Compound  Case  Functional  Remark  Result
bare monoclinic ZrO2(-111)  Cl atom (bonded to B) of intact adsorbed BCl3, coverage 0.75 per nm²  PBEsol ΔSCF on r2SCAN+rVV10 geometries  not checked against measurements  core-level Cl 2p3/2 binding-energy shift (relative to Cl bonded to B in gaseous BCl3) -2.78 eV
bare bixbyite In2O3(111)  Cl atom (bonded to Mo) of intact adsorbed MoO2Cl2, coverage 0.56 per nm²  r2SCAN ΔSCF on r2SCAN+rVV10 geometries  not checked against measurements; at best metastable, as a reacted form is lower; less sure, as electrons probably drifted into a level that the hole pulls down  core-level Cl 2p3/2 binding-energy shift (relative to Cl bonded to Mo in gaseous MoO2Cl2) -2.31 eV; final-state (screening) part of the Cl 2p3/2 shift (relative to Cl bonded to Mo in gaseous MoO2Cl2) -1.36 eV
Mo(110), with half a layer of O in threefold hollows (2×1)  Cl atom (bonded to Mo; one of 3 alike) of intact adsorbed MoOCl4, coverage 0.89 per nm²  PBEsol ΔSCF on r2SCAN+rVV10 geometries  not checked against measurements; partly dissociated, with a bond stretched by over 18%; at best metastable, as a reacted form is lower  core-level Cl 2p3/2 binding-energy shift (relative to Cl bonded to Mo in gaseous MoOCl4, after adding the adsorbate-free surface's work function) -2.85 eV
clean (001)-oriented monoclinic HfO2 surface  Cl atom (bonded to Zr, and to Hf of the surface; one of 2 alike) of intact adsorbed ZrCl4, adsorption density 0.95 nm⁻²  r2SCAN ΔSCF on r2SCAN+rVV10 geometries  not checked against measurements; the surface is metastable, as it has a lower form; partly dissociated, with a bond stretched by over 18%; a bond of the surface opens  core-level Cl 2p3/2 binding-energy shift (relative to Cl bonded to Zr in gaseous ZrCl4) -1.87 eV; initial-state part of the Cl 2p3/2 shift (relative to Cl bonded to Zr in gaseous ZrCl4) -0.74 eV; final-state (screening) part of the Cl 2p3/2 shift (relative to Cl bonded to Zr in gaseous ZrCl4) -1.13 eV
pristine MgO (100) facet  Cl atom (in Cl3Si; bonded to Si, and to Mg of the surface; Cl-Si 2.07 Å, Cl-surface Mg 2.68 Å) of the adsorbed product of the step Si2Cl6 → SiCl3* + SiCl3* (SiCl3 = trichlorosilyl), adsorption density 0.71 nm⁻²  HSE06 ΔSCF on r2SCAN+rVV10 geometries  not checked against measurements; the product may have lower forms  core-level Cl 2p3/2 binding-energy shift (relative to Cl bonded to Si in gaseous Si2Cl6) -1.54 eV
clean (010) surface of β-Ga2O3  Cl atom (in Cl3Ti; bonded to Ti, and to Ga of the surface; one of 2 alike) of the adsorbed product of the step TiCl4 → TiCl3* + Cl*, adsorption density 0.73 nm⁻²  r2SCAN ΔSCF on r2SCAN+rVV10 geometries  not checked against measurements; the surface is metastable, as it has a lower form; the product may have lower forms  core-level Cl 2p3/2 binding-energy shift (relative to Cl bonded to Ti in gaseous TiCl4) -0.85 eV; initial-state part of the Cl 2p3/2 shift (relative to Cl bonded to Ti in gaseous TiCl4) 0.17 eV; final-state (screening) part of the Cl 2p3/2 shift (relative to Cl bonded to Ti in gaseous TiCl4) -1.02 eV
pristine InP (110) facet  Cl atom (bonded to In of the surface) of reacted SiHCl3 (split into Cl2HSi (on P) and Cl (on In)), adsorption density 0.68 nm⁻²  HSE06 ΔSCF on r2SCAN+rVV10 geometries  not checked against measurements; other products may be lower  core-level Cl 2p3/2 binding-energy shift (relative to Cl bonded to Si in gaseous SiHCl3) -4.04 eV
clean hexagonal La2O3(0001)  Cl atom (bonded to Mo) of intact adsorbed MoO2Cl2, adsorption density 0.83 nm⁻²  r2SCAN ΔSCF on r2SCAN+rVV10 geometries  not checked against measurements; a little less sure, as it converged slowly  core-level Cl 2p3/2 binding-energy shift (relative to Cl bonded to Mo in gaseous MoO2Cl2) -3.61 eV; final-state (screening) part of the Cl 2p3/2 shift (relative to Cl bonded to Mo in gaseous MoO2Cl2) -1.28 eV
bare Cu(111)  Cl atom (bonded to Ge, and to Cu of the surface; one of 2 alike) of intact adsorbed GeCl2, coverage 1.14 per nm²  PBEsol ΔSCF on r2SCAN+rVV10 geometries  not checked against measurements; at best metastable, as a reacted form is lower  core-level Cl 2p3/2 binding-energy shift (relative to Cl bonded to Ge in gaseous GeCl2, after adding the adsorbate-free surface's work function) -2.33 eV
bare Ge(100), with buckled dimers (p(2×2))  Cl atom (bonded to Ta; Cl-Ta 2.33 Å; one of 3 alike) of intact adsorbed TaCl5, coverage 0.78 per nm²  HSE06 ΔSCF on r2SCAN+rVV10 geometries  not checked against measurements; less sure, as electrons probably drifted into a level that the hole pulls down  core-level Cl 2p3/2 binding-energy shift (relative to Cl bonded to Ta in gaseous TaCl5, a mean over 5 such atoms) -2.19 eV
adsorbate-free W(110)  Cl atom (in Cl3W; bonded to W, and to W of the surface; one of 2 alike) of the adsorbed product of the step WCl4* → WCl3* + Cl* (earlier: WCl5 dissociates at its bond to Cl), adsorption density 0.88 nm⁻²  RPBE ΔSCF on r2SCAN+rVV10 geometries  not checked against measurements; the product may have lower forms  core-level Cl 2p3/2 binding-energy shift (relative to Cl bonded to H in gaseous HCl, after adding the adsorbate-free surface's work function) -4.02 eV
adsorbate-free Ir(111)  Cl atom (bonded to W, and to Ir of the surface; Cl-W 2.55 Å, Cl-surface Ir 2.40 Å; one of 2 alike) of intact adsorbed WOCl4, adsorption density 0.98 nm⁻²  RPBE ΔSCF on r2SCAN+rVV10 geometries  not checked against measurements; partly dissociated, with a bond stretched by over 18%; at best metastable, as a reacted form is lower  core-level Cl 2p3/2 binding-energy shift (relative to Cl bonded to W in gaseous WOCl4, after adding the adsorbate-free surface's work function) -2.27 eV
adsorbate-free Co(0001)  Cl atom (bonded to Ta, and to 2 Co of the surface; one of 2 alike) of intact adsorbed TaCl5, adsorption density 1.19 nm⁻²  PBEsol ΔSCF on r2SCAN+rVV10 geometries  not checked against measurements  core-level Cl 2p3/2 binding-energy shift (relative to Cl bonded to Ta in gaseous TaCl5, a mean over 5 such atoms, after adding the adsorbate-free surface's work function) -1.93 eV
F/AlN(0001) at θ = 0.75 F per surface Al  Cl atom (bonded to Si, and to Al of the surface; Cl-Si 2.34 Å, Cl-surface Al 2.33 Å; one of 2 alike) of intact adsorbed SiCl4, adsorption density 1.00 nm⁻²  HSE06 ΔSCF on r2SCAN+rVV10 geometries  not checked against measurements; the slab has an unscreened polarization field; at best metastable, as a reacted form is lower; a bond of the surface opens  core-level Cl 2p3/2 binding-energy shift (relative to Cl bonded to Si in gaseous SiCl4) -0.66 eV